Simulation summary

surface decomposition of SiBr2Cl2* to SiBrCl2* + Br* on the Si termination of TaSi2(10-12); r2SCAN+rVV10//rev-vdW-DF2 (remark: not checked against measurements); ΔE_rxn (species adsorbed separately): -1.29 eV
SiF4* → SiF3* + F* on Si/Ti-terminated Ti5Si3(0001); optB88-vdW//rev-vdW-DF2 (remark: not checked against measurements; the program warned about an electronic state); ΔE_rxn (species adsorbed separately): -1.46 eV
clean ruthenium (0001) surface, reaction Hf(MeCp)2Me(OMe) → C14H19HfO* + H* (by C-H scission; Hf(MeCp)2Me(OMe) = methoxo(methyl)bis(methylcyclopentadienyl)hafnium) at a full inhibitor layer of (dimethylamino)trimethylsilane (bound by SiMe3(NMe2) → SiC5H14N* + ½ H2; 1.9 per nm²), less one molecule per cell,, 1.57 nm² of surface per supercell; r2SCAN+rVV10 (remark: not checked against measurements; other bonds change too; the inhibitors move aside, over an unknown barrier); reaction energy from the separated reactants to the adsorbed products: -2.76 eV
CCHNCC(a) → CCHNC(a) + C(a) on the nickel (111) surface; rev-vdW-DF2 (remark: not checked against measurements); ΔE_rxn (species adsorbed separately): 0.31 eV